{"compound": "Br2 Cl1 Cs1 Sc1", "space_group": "Cmmm", "system": "neutral Sc vacancy, (110)-oriented, in-plane biaxial strain of +2.25%, supercell size 30 atoms", "method": "PBE", "DOS near EF (about ±0.4 eV) [states/eV per atom]": 0.408}